Simulation summary

Formula & Space group & Method & Magnetization M [μB/atom] \\
\hline
Pt$_{3}$Rh$_{4}$Se$_{13}$ & P3, #143 & r²SCAN+rVV10 & 0.00 \\